crystal & symmetry & system & functional & result \\
\hline
ZnTiN2 & I-42d & - & DFT (r2SCAN) & hole mass (harmonic mean over directions) 0.958 m_e \\
orthorhombic CdZn7Se2Te6 & No. 25 & -0.8% biaxial strain in the (010) plane & DFT (PBEsol) & lowest optical phonon at the zone centre (negative if imaginary) 30.01 cm⁻¹ \\